HSE06 hybrid DFT gives Ag substituting for Mg in MgLaCuZn (space group F-43m) (1 in 8) a density of states within about 0.4 eV of the Fermi level of 0.468 states/eV per atom.